Computed values

compound & case & functional & distance between the P and H atoms of the bond being broken [Å] & P–H Mayer BO (bond being broken) & r_Rh–P (forming bond) [Å] & MBO(Rh···P) for the bond being formed & r_Rh–H (forming bond) [Å] & MBO(Rh···H) for the bond being formed \\
\hline
oxidative addition (OA) saddle point of the gas-phase reaction RhH(CO)3 + PH3 → RhH2(PH2)(CO)3 & reaction path with spin multiplicity 1 & ωB97X-D3(BJ) & 1.73 & 0.47 & 2.46 & 0.66 & 1.66 & 0.48 \\